Simulation summary

Crystal & Symmetry & Functional & Elastic constant (C11) [GPa] & Elastic constant (C12) [GPa] & Elastic constant (C13) [GPa] & Elastic constant (C33) [GPa] & Elastic constant (C44) [GPa] & Elastic constant (C14) [GPa] \\
\hline
Pd$_4$Pt & R$\bar{3}$m, no. 166 & r²SCAN & 299 & 158 & 147 & 301 & 49.3 & -20.8 \\